{"compound": "MnPt4Ni4", "space_group": "I4/mmm", "method": "AM05", "remark": "doubtful: it includes the strain energy of another functional's geometry", "formation enthalpy [eV per atom]": -0.11}
{"compound": "LiAgGaBO4", "space_group": "I-4", "method": "DFT (r2SCAN)", "computed band gap E_g [eV]": 1.73}
{"compound": "IrSn2", "space_group": "C2/m", "method": "TM", "density of states N(E) averaged over approximately E_F ± 0.2 eV [states/eV per atom]": 0.420}
{"compound": "tungsten platinum germanide (WPtGe)", "space_group": "No. 62", "system": "constrained to the TiPtGe lattice", "method": "HSE03+SOC", "computed band gap E_g [eV]": 0.00}
{"compound": "Co-Ga-Al compound CoGaAl", "space_group": "No. 131", "system": "+3% strain along [001], no Poisson relaxation", "method": "DFT (r2SCAN)", "computed band gap E_g [eV]": 0.00}
{"compound": "Ti4AlC2Te", "space_group": "No. 187", "method": "AM05", "density of states N(E) averaged over approximately E_F ± 0.2 eV [states/eV per atom]": 0.316}
{"compound": "Al5InSb2As4", "space_group": "No. 156", "method": "DFT (r2SCAN)", "orientationally averaged effective hole mass (harmonic average) [m₀]": 0.225, "median energy of optical excitations [eV]": 4.334}
{"compound": "molybdenum tin germanide (Mo2SnGe)", "space_group": "No. 160", "method": "DFT-PBEsol", "density of states N(E) averaged over approximately E_F ± 0.2 eV [states/eV per atom]": 0.801, "Fermi velocity averaged over the Fermi surface [10⁵ m/s]": 3.695}
{"compound": "titanium tantalum tungsten carbide (Ti2Ta2W2C3)", "space_group": "No. 12", "method": "DFT (r2SCAN)", "remark": "doubtful", "density of states N(E) averaged over approximately E_F ± 0.2 eV [states/eV per atom]": 0.253}
{"compound": "silver bismuth oxide (Ag3BiO4)", "space_group": "No. 39", "method": "DFT-PBEsol", "mean atomic volume [Å³ per atom]": 14.3}
{"compound": "Bi2O3", "space_group": "R3m", "method": "DSH", "computed band gap E_g [eV]": 4.09, "observed": "Bi2O3 (phase not stated): band gap 2.8 eV (n-type electrode)"}
{"compound": "Ag2ZnSnOTe3", "space_group": "No. 8", "method": "MACE-MPA-0 (machine-learned potential)", "shear modulus (VRH average) [GPa]": 11.31, "Young's modulus (Voigt–Reuss–Hill average) [GPa]": 31.03, "Poisson's ratio from the Hill-averaged bulk and shear moduli": 0.372, "polycrystalline longitudinal elastic wave velocity v_l [km/s]": 3.018, "transverse elastic wave velocity in the polycrystal [km/s]": 1.363, "θ_D from the mean sound velocity [K]": 152.1}
{"compound": "Sr2MgO2I2", "space_group": "No. 12", "method": "DFT-PBEsol", "electron effective mass [m₀]": 0.29}
{"compound": "4H-Ge", "space_group": "P63/mmc", "system": "+3% uniaxial strain along [0001]", "method": "DFT (r2SCAN)", "total energy per atom referenced to zero strain [meV atom⁻¹]": 9.342, "longitudinal stress in uniaxial tension (+) or compression (−) [GPa]": 4.269}
{"compound": "AlBrI2", "space_group": "P-1", "system": "at 2 GPa", "method": "DFT (LDA)", "computed band gap E_g [eV]": 2.64}
{"compound": "Ta-W compound Ta3W4", "space_group": "No. 160", "method": "EAM (force field)", "mean atomic volume [Å³ per atom]": 16.7}